Computed values

- H-covered Ru(0001) (θ = 1 ML, fcc sites), surface Ru atom (bonded to 2 H and 9 Ru, and to F of the adsorbate; level with the adsorbate-free surface's top heavy atom; one of 3 alike) beside reacted F2 (split into HF (with H from the slab, with no bond to the surface) and F (on Ru)), adsorbate coverage of 0.99 per nm²: PBEsol ΔSCF on r2SCAN+rVV10 geometries (remark: its lab check passed, but had no case like this; other products may be lower) core-level Ru 3d5/2 binding energy (from the Fermi level, calibrated to one measured line) 279.87 eV, core-level Ru 3d5/2 binding-energy shift (relative to the substrate's own line) -0.12 eV